DFT results

We ran DFT-r2SCAN on Ni at the Σ3 (112)[1-10] symmetric tilt grain boundary in fcc Rh (substituting for Rh, 2.83 solute atoms per nm²) and found that its closest Ni-Rh approach is 2.54 Å, its Q_Bader of solute Ni is 0.22 e and its solute-induced expansion normal to the boundary (relative to the clean boundary) is -0.06 Å.